DFT results

With DFT-r2SCAN, we obtain for Pd2Ni3GeSi3 in Amm2 (+1.2% shear strain between [010] and [100]) (remark: doubtful) an electronic DOS in a window of about ±0.2 eV centered on the Fermi energy of 0.322 states/eV per atom. With LAK, we obtain for zirconium scandium nitride (ZrSc3N4) in Pm-3m, no. 221 an electronic DOS in a window of about ±0.2 eV centered on the Fermi energy of 0.138 states/eV per atom. With DFT-r2SCAN, we obtain for Cu5Ir in Amm2 an electronic DOS in a window of about ±0.2 eV centered on the Fermi energy of 0.524 states/eV per atom. Calculations on the V-Ga compound VGa2 in P6_222, no. 180 with DFT-PBEsol yield an electronic DOS in a window of about ±0.2 eV centered on the Fermi energy of 0.864 states/eV per atom.